First-principles data

BiCa2O6Sb [R3, rhombohedral], at 300 K
functional: DFT (r2SCAN)
κ_L along a in a single 100 nm grain: 2.5 W/m-K
b-axis lattice thermal conductivity of a single 100 nm grain: 2.5 W/m-K
lattice thermal conductivity along the c axis within a single 100 nm grain: 2.1 W/m-K

Sr3Cu2O5 [Immm], at 600 K
functional: DFT (r2SCAN)
κ_L along a in a single 100 nm grain: 2.5 W/m-K
b-axis lattice thermal conductivity of a single 100 nm grain: 3.5 W/m-K
lattice thermal conductivity along the c axis within a single 100 nm grain: 2.5 W/m-K

La5O2NS4 [C2/m], at 300 K
functional: DFT (r2SCAN)
κ_L along a in a single 100 nm grain: 1.9 W/m-K
b-axis lattice thermal conductivity of a single 100 nm grain: 3.2 W/m-K
lattice thermal conductivity along the c axis within a single 100 nm grain: 1.2 W/m-K

DyO6RhSr3 [R-3c, rhombohedral], at 300 K
functional: DFT (r2SCAN)
κ_L along a in a single 100 nm grain: 3.0 W/m-K
b-axis lattice thermal conductivity of a single 100 nm grain: 3.0 W/m-K
lattice thermal conductivity along the c axis within a single 100 nm grain: 5.3 W/m-K

Mg3O4Zn [Cmmm, orthorhombic], at 300 K
functional: DFT (r2SCAN)
κ_L along a in a single 100 nm grain: 10 W/m-K
b-axis lattice thermal conductivity of a single 100 nm grain: 8.9 W/m-K
lattice thermal conductivity along the c axis within a single 100 nm grain: 13 W/m-K

BeLi2O4Si [C222_1, orthorhombic], at 300 K
functional: DFT (r2SCAN)
κ_L along a in a single 100 nm grain: 7.3 W/m-K
b-axis lattice thermal conductivity of a single 100 nm grain: 7.6 W/m-K
lattice thermal conductivity along the c axis within a single 100 nm grain: 11 W/m-K

BiScSe3 [R3m], at 600 K
functional: r2SCAN+rVV10
κ_L along a in a single 100 nm grain: 1.6 W/m-K
b-axis lattice thermal conductivity of a single 100 nm grain: 1.6 W/m-K
lattice thermal conductivity along the c axis within a single 100 nm grain: 0.35 W/m-K

2H-GaSb, at 600 K
functional: r2SCAN+rVV10
κ_L along a in a single 100 nm grain: 6.1 W/m-K
b-axis lattice thermal conductivity of a single 100 nm grain: 6.1 W/m-K
lattice thermal conductivity along the c axis within a single 100 nm grain: 5.2 W/m-K

Ba2HfN4Ti [P4mm, tetragonal], at 600 K
functional: DFT (r2SCAN)
κ_L along a in a single 100 nm grain: 3.2 W/m-K
b-axis lattice thermal conductivity of a single 100 nm grain: 3.2 W/m-K
lattice thermal conductivity along the c axis within a single 100 nm grain: 1.9 W/m-K

BaGaHSn [P3m1, trigonal], at 300 K
functional: DFT (r2SCAN)
κ_L along a in a single 100 nm grain: 6.0 W/m-K
b-axis lattice thermal conductivity of a single 100 nm grain: 6.0 W/m-K
lattice thermal conductivity along the c axis within a single 100 nm grain: 3.7 W/m-K

GaO4Sb [P2_1/c, monoclinic], at 300 K
functional: DFT (r2SCAN)
κ_L along a in a single 100 nm grain: 12 W/m-K
b-axis lattice thermal conductivity of a single 100 nm grain: 10 W/m-K
lattice thermal conductivity along the c axis within a single 100 nm grain: 13 W/m-K

Ni3O6Te [R3, rhombohedral], at 600 K
functional: r2SCAN+U
κ_L along a in a single 100 nm grain: 4.2 W/m-K
b-axis lattice thermal conductivity of a single 100 nm grain: 4.2 W/m-K
lattice thermal conductivity along the c axis within a single 100 nm grain: 4.1 W/m-K